DFT results

Compound	Symmetry	Theory	Volume [Å³/atom]
CsV₃O₈	P2₁/m, no. 11	r2SCAN	14.7
Al5Ge	Cmmm	PBEsol	16.5